Computed values

low-density a-InGaZnO4 model with ρ = 4.75 g·cm⁻³, In atom (bonded to 5 O and 1 H; to 5 O without the defect; 2.03 Å from the defect) at interstitial H (charge -1; as H on metal; nearest metals Ga at 1.7 Å, In at 2.0 Å, In at 2.4 Å, In at 3.2 Å and Ga at 3.4 Å); HSE06 on r2SCAN geometries (remark: such values missed their lab check, which had only other elements; a learned potential made the glass; usually not the lowest form at this charge; the sign means little, as η is near 1); ¹¹⁵In NQCC (C_Q) -154 MHz